First-principles data

When KAl2(PO4)2F·4H2O in Pba2 is calculated with DD-r²SCANH, the offset of the lowest direct gap above the band gap computed with DD-r²SCANH is 0.00 eV.
We ran BEEF-vdW against the same mixture relaxed again on orthorhombic BaGe6N8 in Imm2 (compare: mixture) and found that its ΔE vs. competing-phase mixture (BEEF-vdW) is -38 meV per atom.
We ran r2SCAN on a (310)-oriented Mn3RhN antiperovskite surface and found that its workfunction is 3.91 eV.
We ran derived from r²SCAN and from the RPA on formation and cohesion (on r²SCAN's orbitals) on hexagonal Y3AlN2 in P63/mmc and found that its discrepancy in energy of formation between the random-phase approximation and the exchange-correlation functional is 0.008 eV/atom.